Simulation summary

r2SCAN+U predicts that PdCrTiO6 [P42nm] has a theoretical VBM–CBM gap of 0.22 eV.

r2SCAN+rVV10 gives In₃TeSe₃ [R3̄, no. 148] a crystallographic density D_x of 5.69 g/cc, a signed distance to the hull of all other phases (positive above) of 109 meV/atom, an E_coh of 3.15 eV per atom and a DOS at E_F of 0.20 per eV per atom.

DD-r2SCANH predicts that C4N6 [Cmce] has a theoretical VBM–CBM gap of 5.45 eV.

HSEsol predicts that Bi₄MgTe₇ [P3̄m1, no. 164] has a net magnetic moment μ of 0.00 μB/atom.

r²SCAN gives Sc₅SbSe₄ [C2/m, no. 12] a V/N of 21.4 Å³/atom.

r²SCAN predicts that ScZrSn [P6₃/mmc, no. 194] (remark: the magnetic order is undecided) has a net magnetic moment μ of 0.20 μB/atom.

r²SCAN predicts that a (101̄1)-oriented surface of Ti₅Ga₃O [P6₃/mcm, no. 193] has a γ_surf of 1.95 J/m^2.

r²SCAN predicts that InSn2I5 [I4/mcm] has an electronic part of the relative permittivity at the r²SCAN level of 7.91.

r²SCAN predicts that Hf₂Ti₂C₃ [R3̄m, no. 166] (remark: the magnetic order is undecided) has a net magnetic moment μ of 0.04 μB/atom.

r2SCAN+rVV10 gives CaPtP [P63/mmc] a compression modulus of 104 GPa.

r2SCAN+rVV10 gives Bi₃VO₇ [P1̄, no. 2] a net magnetic moment μ of 0.00 μB/atom.

r2SCAN+rVV10 predicts that CaHgSn [P63mc] has an E_f of -0.63 eV per atom.